Simulation summary

When an In atom (bonded to 5 O; 3.31 Å from the defect) at an O vacancy holding one H (charge +1; as H on metal; the missing O was bonded to 2 In and 1 Zn; nearest metals Zn at 1.9 Å, In at 2.2 Å, In at 2.5 Å, Zn at 3.2 Å and In at 3.2 Å) in amorphous In-Zn-O with In:Zn = 5:1 is calculated with r²SCAN (remark: such values missed their lab check, which had only other elements; a learned potential made the glass; the sign means little, as η is near 1), the quadrupole coupling C_Q of ¹¹⁵In is 170 MHz and the field-gradient asymmetry η is 0.93.
When SiH2Cl2 adsorbed on bare diamond(100), with symmetric dimers (2×1) (coverage 0.99 per nm², intact) is calculated with r2SCAN+rVV10 (remark: a lower magnetic state wasn't used; at best metastable, as a reacted form is lower in r2SCAN+rVV10), the shortest nonbonded distance from adsorbate Cl to surface C is 3.37 Å, the largest change in Si-Cl bond length on adsorption is 0.005 Å and the largest change in Si-H bond length on adsorption is -0.002 Å.
We ran r²SCAN on an As vacancy in aluminium arsenide (net spin 1 μB at charge +2 and 0 μB at charge +1) (remark: one charge is never the lowest (negative U); from an extrapolated curve; such values missed their lab check) and found that its relaxation energy (charge +2, from the geometry of charge +1) is 0.62 eV and its Huang Rhys factor (charge +2, from the geometry of charge +1) is 36.
We ran r2SCAN+rVV10 on the band of the O-H stretch of hydrogen-bonded OH bonded to two Al (the higher in wavenumber of 2 such; one mode per cell) at the reacting site before the step O-H* + HfCl4 → O-HfCl3* + HCl on amorphous Al₂O₃ surface with 7.2 OH groups per nm² (1.1 nm² cell) (remark: one small patch, and a learned potential made the glass; other bonds also changed, which the equation doesn't show) and found that its mean length of the stretching bonds is 0.976 Å, its Cartesian force constant between the bond's two atoms (along the bond) is 42.9 eV/Å² and its hydrogen-bond length from H to O is 1.87 Å.